Calculated properties

1. a-Al2O3 slab with 7.2 surface OH per nm², reaction SiH3Cl → SiH3* + Cl* (with one of the surface's OH pulled off it and onto the Si in the product's settled form, so that the unit has no bond to the surface), 1.11 nm² surface unit cell: optB88-vdW//r2SCAN+rVV10 (remark: r2SCAN+rVV10 missed its lab check on barriers; a lower path may exist; includes a surface proton's move; one patch of a glass that a learned potential made; the slab has a lower form) activation energy E_a referenced to the adsorbed state 1.24 eV
2. OH-covered m-HfO2(-111) (terminal hydroxyls: 2.3 nm⁻², bridging hydroxyls: 2.3 nm⁻²), reaction O-H* + RuO4 → O-RuO3(OH)*, 1.31 nm² surface unit cell: rev-vdW-DF2//r2SCAN+rVV10 (remark: r2SCAN+rVV10 missed its lab check on barriers; a lower path may exist; the reference surface relaxed to a lower form; the surface rearranged as it relaxed) apparent activation energy relative to the separated reactants 0.05 eV
3. bare (111) face of copper, reaction [C6H6N]* + SiH(NMe2)3 → NMe2* + [C6H6N]SiH(NMe2)2 (SiH(NMe2)3 = tris(dimethylamino)silane) at a full inhibitor layer of aniline (bound by aniline → C6H6N* + ½ H2; 5.4 per nm²), 1.48 nm² supercell, gas pressure 10 Pa: transition-state theory on rev-vdW-DF2//r2SCAN+rVV10 (remark: not checked against measurements; a higher saddle may lie on the way; a surface atom is drawn up, over an unknown barrier; an inhibitor lifts off the surface, over an unknown barrier; from a constrained structure, not a true saddle; with estimated vibrations) lg(r_net / s⁻¹) per site, competing pathways excluded, T = 150 °C -20.6, lg(r_net / s⁻¹) per site, competing pathways excluded, T = 250 °C -17.1, lg(r_net / s⁻¹) per site, competing pathways excluded, T = 350 °C -14.7
4. bare TiN(100), H2 adsorbed on a full inhibitor layer of methanesulfonic acid (bound by MeSO3H → CH3SO3* + ½ H2; 5.6 per nm²), 1.78 nm² cell: transition-state theory on rev-vdW-DF2//r2SCAN+rVV10 (remark: r2SCAN+rVV10 missed its lab check on layers' densities and losses) log10 of the rate coefficient for molecular desorption in s⁻¹ at 150 °C 12.9, log10 of the rate coefficient for molecular desorption in s⁻¹ at 250 °C 12.9, log10 of the rate coefficient for molecular desorption in s⁻¹ at 350 °C 12.8, log10 of the rate coefficient for molecular desorption in s⁻¹ at 450 °C 12.7